## dimerized Si(100) (2×1) with a single Cl chemisorbed on every dimer atom, one impact of a neutral 35 eV Ar atom, incident along the normal, aimed at a point 0.1 Å from the highest Si atom, on a line that passes 0.75 Å from Cl 1.9 Å above the top and 0.10 Å from Si at the top, slab at 0 K
PBEsol on r2SCAN geometries results
remark: not checked against measurements; one trajectory, not a mean
net energy change of the relaxed slab plus any departed species at rest, relative to the pristine slab and the free projectile: 4.00 eV